When a randomly mixed alloy of Ta2.5Nb2.5Si3 in I4/mcm is calculated with r2SCAN meta-GGA, the volume is 15.9 Å³ per atom. When a random alloy of Ta0.75Au0.25 in Im-3m is calculated with r2SCAN meta-GGA, the volume is 17.7 Å³ per atom. When a randomly mixed alloy of Ni0.333Cu0.667Nb2O6 in Pbcn is calculated with r2SCAN+U, the volume is 11.3 Å³ per atom. When a randomly mixed alloy of Ca2GaAlO5 in Ima2 is calculated with r2SCAN meta-GGA, the volume is 11.7 Å³ per atom.